Sr3Pd2P3 in Cmcm, (001) surface; RPA, on RPBE's structures; E_ads(H) from the RPA: -0.30 eV; CO adsorption energy E_ads calculated within the random-phase approximation (RPA): -1.43 eV; adsorption energy difference (H minus CO) in the random phase approximation: 1.13 eV